Computed values

r2SCAN with half a core hole gives an O atom (of a hydroxyl; neighbours Ga at 2.06 Å (which has 6 O), Zn at 2.07 Å (4 O), Ga at 2.25 Å (5 O); H at 0.971 Å; 0.97 Å from the defect) at interstitial H (charge +1; as a hydroxyl; nearest metals Ga at 2.3 Å, Zn at 2.3 Å, Ga at 2.6 Å, Ga at 2.7 Å and Ga at 2.8 Å) in non-crystalline Ga-Zn oxide of metal composition Ga:Zn = 5:1 (remark: such values missed their lab check; a learned potential made the glass; includes a lasting rearrangement of the glass) an O K-edge onset energy relative to that of the same atom in the defect-free cell of 1.66 eV and a centre-of-gravity shift of the O K-edge absorption spectrum with respect to the same atom in the defect-free cell of 1.16 eV.
LAK with a full core hole on r2SCAN geometries gives an O atom (neighbours Zn at 2.07 Å (which has 4 O), Zn at 2.07 Å (4 O), In at 2.09 Å (4 O), In at 2.21 Å (5 O); 2.73 Å from the defect) at an O vacancy (charge +2; the missing O was bonded to 2 In, 1 Ga and 1 Zn; nearest metals Zn at 1.9 Å, Ga at 2.0 Å, In at 2.3 Å, In at 3.1 Å and In at 3.6 Å) in amorphous InGaZnO4 of low density (5.24 g/cm³) (remark: such values missed their lab check; a learned potential made the glass; includes a lasting rearrangement of the glass) an O K-edge onset energy relative to that of the same atom in the defect-free cell of 0.52 eV and a centre-of-gravity shift of the O K-edge absorption spectrum with respect to the same atom in the defect-free cell of -0.02 eV.
LAK with a full core hole on r2SCAN geometries gives an O atom (neighbours Zn at 1.99 Å (which has 3 O), Zn at 2.01 Å (4 O), In at 2.14 Å (5 O), In at 2.19 Å (6 O); 3.48 Å from the defect) at an O vacancy (charge +2; the missing O was bonded to 2 In and 1 Zn; nearest metals In at 2.1 Å, Zn at 2.2 Å, In at 2.3 Å, Zn at 2.6 Å and Zn at 3.2 Å) in non-crystalline In-Zn oxide of metal composition In:Zn = 1:2 (remark: such values missed their lab check; a learned potential made the glass) an O K-edge onset energy relative to that of the same atom in the defect-free cell of -0.26 eV and a centre-of-gravity shift of the O K-edge absorption spectrum with respect to the same atom in the defect-free cell of 0.04 eV.
r2SCAN with a full core hole predicts that an O atom (of a hydroxyl; neighbours Ga at 1.91 Å (which has 5 O), Zn at 1.93 Å (4 O); H at 0.984 Å; 0.98 Å from the defect) at interstitial H (charge +1; as a hydroxyl; nearest metals Ga at 2.4 Å, Ga at 2.5 Å, Zn at 2.5 Å, Ga at 2.6 Å and Ga at 3.4 Å) in non-crystalline Ga-Zn oxide of metal composition Ga:Zn = 2:1 (remark: such values missed their lab check; a learned potential made the glass; includes a lasting rearrangement of the glass) has an O K-edge onset energy relative to that of the same atom in the defect-free cell of 1.31 eV and a centre-of-gravity shift of the O K-edge absorption spectrum with respect to the same atom in the defect-free cell of 1.10 eV.